Task: estimate the r²SCAN+rVV10 result for polar orthorhombic (Pca21) ZrO2 with Te on 3.12% of the cation sites (unstressed, disorder represented by a single Zr31TeO64 quasirandom cell).
Answer: CN_eff(Te) 4.6, average bond length l_av of Te 2.063 Å, CN_eff(Zr) 6.8, average bond length l_av of Zr 2.148 Å, CN_eff(O) 3.4 and average bond length l_av of O 2.145 Å

Task: estimate the r²SCAN+rVV10 result for monoclinic (P21/c) ZrO2 with Te on 12.5% of the cation sites (stress-free, one quasi-random Zr28Te4O64 cell).
Answer: CN_eff(Te) 4.2, average bond length l_av of Te 2.036 Å, CN_eff(Zr) 6.7, average bond length l_av of Zr 2.147 Å, CN_eff(O) 3.3 and average bond length l_av of O 2.140 Å

Q: What does r²SCAN+rVV10 give for monoclinic HfO2 (P21/c) alloyed with Te at 6.25% of the metal sites (unstressed, disorder represented by a single Hf30Te2O64 quasirandom cell)?
A: The CN_eff(Te) is 4.1, the average bond length l_av of Te is 2.029 Å, the CN_eff(Hf) is 6.8, the average bond length l_av of Hf is 2.129 Å, the CN_eff(O) is 3.4 and the average bond length l_av of O is 2.127 Å.

Task: estimate the r²SCAN+rVV10 result for tellurium-alloyed rutile TiO2 containing 3 Te in place of Ti per 8 formula units (single stress-free SQS cell, C2) (remark: not checked against measurements).
Answer: CN_eff(Te) 3.9, largest tellurium shift from the ideal position 0.20 Å and largest oxygen shift from the ideal position 0.48 Å

Task: estimate the r²SCAN+rVV10 result for polar orthorhombic (Pca21) Hf0.5Zr0.5O2 with Te on 3.12% of the cation sites (stress-free, one quasi-random Zr16Hf15TeO64 cell).
Answer: CN_eff(Te) 4.7, average bond length l_av of Te 2.067 Å, CN_eff(Hf) 6.8, average bond length l_av of Hf 2.134 Å, CN_eff(Zr) 6.8 and average bond length l_av of Zr 2.147 Å

Task: estimate the r²SCAN+rVV10 result for polar orthorhombic (Pca21) HfO2 with Te on 3.12% of the cation sites (unstressed, disorder represented by a single Hf31TeO64 quasirandom cell).
Answer: CN_eff(Te) 4.8, average bond length l_av of Te 2.077 Å, CN_eff(Hf) 6.8, average bond length l_av of Hf 2.133 Å, CN_eff(O) 3.4 and average bond length l_av of O 2.130 Å